HSE06 run on rhombohedral CaZnPH in No. 166, (11-20)-oriented surface, 4.0 Å slab finished: computed band gap = 2.73 eV
PBEsol run on orthorhombic Co13Ni3 in No. 38, neutral Co vacancy defect (VCo) (site 6 of 7), 32-site supercell, μ_Ni at the Ni-rich limit finished: formation energy = 2.02 eV
rVV10 run on FeAs2O in Pmc21, neutral Cu interstitial, 32-atom cell (remark: doubtful: the moment doesn't fit the electron count, so bands are partly filled on this k-mesh) finished: net spin moment of the cell = 0.632 μB, largest spin moment on one atom = 2.856 μB
r2SCAN+SOC run on Zr2RuGa3 in P63/mmc, neutral Zr vacancy, 36-atom cell finished: density of states within about 0.4 eV of the Fermi level = 0.554 states/eV per atom